Computed values

[transition-state theory on RPBE//r2SCAN+rVV10] α-cristobalite SiO2(101) surface with 4.9 single silanol groups/nm², reaction O-H* + Si3H8 → O-SiH2(SiH3)* + SiH4 (first ligand exchange), 1.63 nm² cell (remark: r2SCAN+rVV10 missed its lab check on barriers): log10 of the barrier-crossing rate in s⁻¹ per vacant site from the gas phase at 100 °C and 1 Torr = -26.8, log10 of the barrier-crossing rate in s⁻¹ per vacant site from the gas phase at 200 °C and 1 Torr = -21.1, log10 of the barrier-crossing rate in s⁻¹ per vacant site from the gas phase at 300 °C and 1 Torr = -17.3, log10 of the barrier-crossing rate in s⁻¹ per vacant site from the gas phase at 400 °C and 1 Torr = -14.6